ordered Ga₀.₇₅Al₀.₂₅P₀.₂₅Sb₀.₇₅ [R3m] / HSE06 (remark: doubtful: it includes the strain energy of another functional's geometry) / formation energy: -0.27 eV atom⁻¹
ordered SrMg₀.₅Cd₁.₅ [Cm] / PBEsol / formation energy: -0.28 eV atom⁻¹
K3Na2AuO2Te [P-4m2] / SevenNet-0 (machine-learned potential) / formation energy: -1.07 eV atom⁻¹
ZrCrP [Pnma] / r2SCAN+rVV10 / formation energy: -1.04 eV atom⁻¹
Ti₄Ni₃ [P6/mmm] / PBEsol / formation energy: -0.37 eV atom⁻¹
Hf₃Ta₂N₅ [C2/m] / rev-vdW-DF2 (remark: doubtful: it includes the strain energy of another functional's geometry) / formation energy: -1.60 eV atom⁻¹
ZnY₂SnN₄ [I4̄2m] / PBEsol / formation energy: -0.73 eV atom⁻¹
Sc₂Rh₄CdAl [P4/mmm] / vdW-DF3-opt1 / formation energy: -0.89 eV atom⁻¹
CsNa2TaTeSe3 [Cm] / r2SCAN / formation energy: -1.16 eV atom⁻¹
MgNi₄Sb₂ [R3̄m] / PBEsol / formation energy: -0.13 eV atom⁻¹
Ba₂Ag₃Se₂P₂ [I4/mmm] / vdW-DF-cx / formation energy: -0.63 eV atom⁻¹
Ag₃BiGa₂Se₆ [I4̄] / HSE06 / formation energy: -0.44 eV atom⁻¹
YHfSb [P4/nmm] / WC / formation energy: -0.79 eV atom⁻¹
SnSc₂Te₄ [I4̄m2] / vdW-DF-cx / formation energy: -0.88 eV atom⁻¹
Mg₄Pt₂PdAu [R3̄m] / LDA / formation energy: -0.76 eV atom⁻¹
SiSTe [P2/m] / HSE06 (remark: doubtful: it includes the strain energy of another functional's geometry) / formation energy: -0.20 eV atom⁻¹
Ba₂SbVN₄ [P4mm] / PET-MAD-S 1.6 (machine-learned potential) / formation energy: -0.67 eV atom⁻¹
Sn₃Bi₂Se₆ [P3̄1m] / r2SCAN / formation energy: -0.35 eV atom⁻¹
MgMoF6 [P63/mmc] / TM (remark: doubtful: it includes the strain energy of another functional's geometry) / formation energy: -2.29 eV atom⁻¹
Al₄Sb₃Se [Cmmm] / r2SCAN / formation energy: -0.09 eV atom⁻¹
Sr₄Bi₂O [I4mm] / HSE06 / formation energy: -1.60 eV atom⁻¹
Hf₂TiVO₈ [C2/m] / r2SCAN / formation energy: -3.40 eV atom⁻¹
Mg2Zn4SSe5 [Cm] / r2SCAN / formation energy: -1.07 eV atom⁻¹
YZrPt₆ [P4/mmm] / r2SCAN / formation energy: -1.11 eV atom⁻¹
CuGaSiTe4 [I-4] / HSE06 / formation energy: -0.29 eV atom⁻¹
Ag₂Cu₄Ni₃Sn₃ [P3m1] / MS-B86bl (remark: doubtful: it includes the strain energy of another functional's geometry) / formation energy: -0.02 eV atom⁻¹
MoCr₄Ga [F4̄3m] / optPBE-vdW / formation energy: 0.05 eV atom⁻¹
HfCoGa₅ [P4/mmm] / LDA / formation energy: -0.43 eV atom⁻¹
Rb₂AgLuF₆ [Fm3̄m] / PBEsol / formation energy: -2.87 eV atom⁻¹
DyCuPb [P6₃mc] / PET-OMat-S (machine-learned potential) / formation energy: -0.39 eV atom⁻¹
Lu2NbVO8 [I-4m2] / r2SCAN / formation energy: -3.31 eV atom⁻¹
Li₂CaPH [Cmcm] / HSE06 (remark: doubtful: it includes the strain energy of another functional's geometry) / formation energy: -0.80 eV atom⁻¹